2H-WSSe (P6_3mc), point defect Cl_{Se}, 1 out of 8
functional: GGA-PBEsol
remark: doubtful: it includes the strain energy of another functional's geometry
substitution energy: 0.88 eV

tin platinum selenide SnPtSe4 (P-3m1), point defect Cl_{Se} (next to 3 Pt), 1 out of 16
functional: GGA-PBE
remark: doubtful: it includes the strain energy of another functional's geometry
substitution energy: 0.42 eV